Task: estimate the HSE06 result for C18H12N2S2 (space group C2).
Answer: theoretical electronic band gap 3.92 eV